Computed values

As measured, bulk HgSe (F-43m) has a band gap of 0.0 eV (zero-gap material). We ran DFT-HSE06 on the (100) surface of HgSe (space group Pmn21) (7.9 Å film) (remark: doubtful: a label or description may not fit the structure that was computed) and found that its calculated E_g is 1.1 eV.
We ran DFT (LDA) on YNi3AlB (space group P6/mmm, hexagonal) and found that its DOS within ~0.4 eV of E_F is 0.618 states/eV per atom.
When a (001)-oriented IrRh2 surface (space group I41/amd, tetragonal) (11.4 Å thick) is calculated with DFT-PBEsol, the electron work function is 5.5 eV.
We ran DFT-PBEsol on a (010)-oriented K2S2O5 surface (space group P21/m, monoclinic) (9.2 Å thick) and found that its ionization potential is 5.7 eV.
When Sc4PdZnGa2 (space group R-3m, rhombohedral) is calculated with SevenNet-0 (machine-learned potential), the volume is 19 A^3/atom.
When a (010)-oriented Nb2CuSi2 surface (space group Immm, orthorhombic) (12.9 Å thick) is calculated with DFT-HSE06, the electron work function is 4.4 eV.
We ran DFT-HSE06 on GeSi2 (space group I41/amd) and found that its calculated widest band gap in the vicinity of the Fermi level is 1.026 eV and its calculated E_LUMO − E_HOMO is 1.026 eV.
We ran r²SCAN+SOC on a (010)-oriented Ru5Pt2 surface (space group Immm, orthorhombic) (9.5 Å thick) and found that its electron work function is 5.1 eV.
We ran DFT-PBEsol on SnSi5Ge8 (space group Cm, monoclinic) and found that its E_form is 0.0 eV per atom.
We ran DFT-r2SCAN on TaNbO5 (space group C2) and found that its lattice parameter a is 12.83 angstrom, its b-axis length is 4.880 angstrom and its length of lattice vector c is 5.554 angstrom.
When Ti4GaC2Se (space group P-6m2, hexagonal) is calculated with DFT-PBEsol (remark: without LO-TO splitting), the ω_max(Γ) is 635 cm-1.
As measured, bulk CdO (phase not stated) has a band gap of 0.84 eV (low-temperature data where available). When the (0001) surface of CdO (space group P63/mmc) (9.5 Å film) is calculated with HSE12, the calculated E_g is 2.1 eV.
When As substituting for S (site 4 of 4) in Pb6SnS7 (space group Immm) (1 in 14) is calculated with PET-OMAD-S (machine-learned potential), the substitutional energy is 1.2 eV.
When calcium-site lead (PbCa) (13-fold site) in Ca4In2O (space group I41/amd, tetragonal) (1 of 16 replaced) is calculated with r²SCAN+rVV10 (remark: doubtful: it includes the strain energy of another functional's geometry), the substitutional energy is 1.1 eV.
We ran HSE12s on a (101)-oriented Ru2ZnO6 surface (space group P42/mnm, tetragonal) (8.1 Å thick) and found that its ionization potential is 7.4 eV.
We ran N12 on Sr2Au3CuGa4 (space group C222, orthorhombic) and found that its DOS within ~0.4 eV of E_F is 0.462 states/eV per atom.
We ran r²SCAN+SOC on nitrogen-site fluorine (FN) in Nb2WCN2 (space group P-6m2, hexagonal) (1 of 8 replaced) and found that its substitutional energy is 1.7 eV.
When a neutral Rh vacancy (site 2 of 2) in Rh2Sb (space group Pnma) (24-atom cell, Rh-rich) is calculated with DFT-PBEsol, the defect formation energy is 0.5 eV.
When a (100)-oriented UCuSb2 surface (space group P4/nmm, tetragonal) (6.4 Å thick) is calculated with optB86b-vdW+SOC, the magnetic moment per atom is 0.5 μ_B/atom.
When a neutral native indium interstitial (In_i) in ZnInGaSe3Te (space group P1, triclinic) (calculated in a cell of 35 atoms) is calculated with DFT-r2SCAN, the largest atomic shift in the host crystal is 0.608 angstrom.
We ran TM on oxygen-site boron (BO) in tetragonal barium peroxide (space group I4/mmm, tetragonal) (1 of 16 replaced) (remark: doubtful: it includes the strain energy of another functional's geometry) and found that its substitutional energy is 3.3 eV.
We ran DFT-HSE06 on a neutral germanium-on-tin antisite (GeSn) in SnSi3CGe3 (space group Pmm2, orthorhombic) (32-atom supercell, elemental reference states) (remark: doubtful: it includes the strain energy of another functional's geometry) and found that its defect formation energy is -0.6 eV.
We ran DFT-PBEsol on Eu2CoRu3Si4 (space group C222) and found that its average bond length from Co to its 4 closest atoms is 2.305 angstrom.
When the (001) surface of ZrAuGa (space group Pnma) (11.8 Å film) is calculated with DFT-PBEsol, the electron work function is 4.1 eV.